Calculations on an Y<sub>6</sub>RuGa<sub>2</sub>(10-10) slab [P-62m, #189] (13.4 Å thick film) with HSE06 yield an electronic DOS in a window of about ±0.2 eV centered on the Fermi energy of 0.704 states/eV per atom.

With PET-OMAD-S (machine-learned potential), we obtain for Ga<sub>Pd</sub><sup>0</sup> (site 1 of 5) in Pd<sub>12</sub>GaSb<sub>3</sub> [P4/mmm, #123] (32-atom cell, chemical potentials of the pure elements) a formation energy E<sub>f</sub> of -0.27 eV.